We ran r2SCAN meta-GGA on the •Si≡Si3 defect near the Al<sub>2</sub>O<sub>3</sub>/Si(001) interface (0.9 Å into the Si from interface 1, the upper (001) face of Si against Al2O3, total charge +1, reaction: Si-H → bare Si + H in a nearby bond) (remark: one path at one site in one model; the products have a lower arrangement; the same calculation in HSE06 missed its lab check) and found that its final-state energy relative to the neutral passivated site and a hole at the Si valence-band maximum is 1.53 eV.